Simulation summary

## tetragonal Mo6WNb (space group P4/mmm)
r2SCAN results
remark: metallic, and in good metals electrons carry most of the heat
Pugh ratio (K/G): 2.15
longitudinal elastic wave velocity (vl): 6.22 km/s
transverse sound velocity: 3.33 km/s
mean sound speed: 3.72 km/s
θD: 440 K
amorphous limit of the lattice thermal conductivity: 1.1 W/(m K)

## tetragonal ZnMg3Ca4 (space group P4/mmm)
r2SCAN results
remark: metallic, and in good metals electrons carry most of the heat
Pugh ratio (K/G): 1.76
longitudinal elastic wave velocity (vl): 4.87 km/s
transverse sound velocity: 2.77 km/s
mean sound speed: 3.08 km/s
θD: 297 K
amorphous limit of the lattice thermal conductivity: 0.61 W/(m K)

## monoclinic ZnCo2B (space group C2/m)
r2SCAN results
remark: metallic, and in good metals electrons carry most of the heat
Pugh ratio (K/G): 1.99
longitudinal elastic wave velocity (vl): 6.25 km/s
transverse sound velocity: 3.43 km/s
mean sound speed: 3.82 km/s
θD: 530 K
amorphous limit of the lattice thermal conductivity: 1.6 W/(m K)

## KLuP2O7 (space group P21/c)
r2SCAN results
Pugh ratio (K/G): 1.43
longitudinal elastic wave velocity (vl): 4.33 km/s
transverse sound velocity: 2.60 km/s
mean sound speed: 2.88 km/s
θD: 346 K
amorphous limit of the lattice thermal conductivity: 0.86 W/(m K)